DFT results

scandium indium sulfide ScInS$_3$ [No. 9], phosphorus at the sulfur position (P$_{\mathrm{S}}$) (next to 2 In and 1 Sc), sublattice concentration 1/18 by r²SCAN+D3(BJ) => total magnetic moment per cell 1 μ_B, largest on-site spin moment 0.467 μ_B
In3PSb2 [P3m1], Sn substituting for P (site 2 of 2), 1 in 6 by HSE (remark: doubtful: a missing or small moment may come from starting with too little spin, or none) => total magnetic moment per cell 0.000 μ_B, largest on-site spin moment 0.000 μ_B
manganese iron zinc nitride MnFe$_2$ZnN [No. 123], neutral manganese on the zinc site (Mn$_{\mathrm{Zn}}$), supercell size: 30 atoms by HSE03 => total magnetic moment per cell 55.4 μ_B, largest on-site spin moment 3.998 μ_B
lithium calcium nitride LiCaN [No. 131], neutral calcium monovacancy (V$_{\mathrm{Ca}}$), supercell size: 24 atoms by HSE (remark: doubtful) => total magnetic moment per cell 2 μ_B
Ca2PbI6 [P-31m], neutral Ca vacancy, 27-atom cell by DFT-LDA (remark: doubtful) => total magnetic moment per cell 0.139 μ_B, largest on-site spin moment 0.015 μ_B
H$_4$MnPO$_5$F [No. 2], neutral hydrogen monovacancy (V$_{\mathrm{H}}$) (site 4 of 4), supercell size: 24 atoms by rVV10 => total magnetic moment per cell 9 μ_B, largest on-site spin moment 4.304 μ_B
intermetallic TiCu$_5$ [No. 216], manganese at the titanium position (Mn$_{\mathrm{Ti}}$), sublattice concentration 1/4 by GGA-PBEsol (remark: doubtful) => total magnetic moment per cell 3.788 μ_B
MnCr2Se4 [Fd-3m], neutral Cr-on-Mn antisite, 28-atom cell by r²SCAN+SOC => total magnetic moment per cell 43.01 μ_B, largest on-site spin moment 4.320 μ_B, largest single-atom μ$_{orb}$ (magnitude) 0.018 μ_B
pseudobrookite magnesium dititanate, iron at the magnesium position (Fe$_{\mathrm{Mg}}$), sublattice concentration 1/6 by r²SCAN => total magnetic moment per cell 4 μ_B, largest on-site spin moment 3.570 μ_B
Ba3CaSe4 [P4/mmm], neutral Ca vacancy, 32-atom cell by GGA-PBEsol (remark: doubtful: the moment doesn't fit the electron count, so bands are partly filled on this k-mesh) => total magnetic moment per cell 1.158 μ_B, largest on-site spin moment 0.073 μ_B
ordered Mg$_{0.5}$Zn$_{1.5}$SnO$_4$ [No. 44], neutral zinc monovacancy (V$_{\mathrm{Zn}}$) (6-fold site), supercell size: 28 atoms by r²SCAN (remark: doubtful) => total magnetic moment per cell 2 μ_B
SnS$_2$ (stannic sulfide) [No. 122], aluminum at the tin position (Al$_{\mathrm{Sn}}$), sublattice concentration 1/10 by r²SCAN => total magnetic moment per cell 0.999 μ_B, largest on-site spin moment 0.096 μ_B
ordered Mg$_{0.5}$Zn$_{0.5}$S$_{0.5}$Se$_{0.5}$ [No. 6], chlorine at the selenium position (Cl$_{\mathrm{Se}}$) (site 4 of 4), sublattice concentration 1/8 by GGA-PBEsol (remark: doubtful: the moment doesn't fit the electron count, so bands are partly filled on this k-mesh) => total magnetic moment per cell 0.704 μ_B, largest on-site spin moment 0.115 μ_B
orthorhombic magnesium germanium nitride [No. 33], cobalt at the germanium position (Co$_{\mathrm{Ge}}$), 25% Co substitution by DFT-LDA => total magnetic moment per cell 1 μ_B, largest on-site spin moment 0.716 μ_B
fergusonite lanthanum orthoniobate [No. 15], tantalum at the lanthanum position (Ta$_{\mathrm{La}}$), sublattice concentration 1/4 by GGA-PBEsol (remark: doubtful) => total magnetic moment per cell 0.240 μ_B, largest on-site spin moment 0.188 μ_B
CsHgFCl$_2$ [No. 11], oxygen at the fluorine position (O$_{\mathrm{F}}$), sublattice concentration 1/6 by r²SCAN => total magnetic moment per cell 1 μ_B
Ni2GeO4 [Fd-3m], P substituting for O, 1 in 32 by r²SCAN => total magnetic moment per cell 31 μ_B, largest on-site spin moment 1.682 μ_B
KAlSiO$_4$ [No. 82], germanium at the aluminum position (Ge$_{\mathrm{Al}}$), sublattice concentration 1/4 by r²SCAN => total magnetic moment per cell 1 μ_B, largest on-site spin moment 0.281 μ_B
monoclinic InVO4 [C2/m], Ir substituting for V (site 1 of 2), 1 in 4 by LAK => total magnetic moment per cell 2 μ_B, largest on-site spin moment 1.151 μ_B
ordered Hf$_{0.25}$Ti$_{0.75}$O$_2$ [No. 71], fluorine at the oxygen position (F$_{\mathrm{O}}$) (site 2 of 3), sublattice concentration 1/32 by CAM-B3LYP => total magnetic moment per cell 1 μ_B, largest on-site spin moment 0.376 μ_B
intermetallic TiCo [No. 221], tungsten at the cobalt position (W$_{\mathrm{Co}}$), sublattice concentration 1/16 by GGA-PBEsol (remark: doubtful) => total magnetic moment per cell 9.686 μ_B
strontium molybdenum oxide Sr$_3$MoO$_6$ [No. 148], neutral oxygen monovacancy (V$_{\mathrm{O}}$) (site 1 of 2), supercell size: 40 atoms by GGA-PBEsol => total magnetic moment per cell 2 μ_B
wadsleyite (dimagnesium silicate), indium at the silicon position (In$_{\mathrm{Si}}$), sublattice concentration 1/4 by r²SCAN => total magnetic moment per cell 1 μ_B, largest on-site spin moment 0.591 μ_B
AsP$_3$, tellurium at the arsenic position (Te$_{\mathrm{As}}$) in a sheet, sublattice concentration 1/12 by TASK => total magnetic moment per cell 1 μ_B, largest on-site spin moment 0.314 μ_B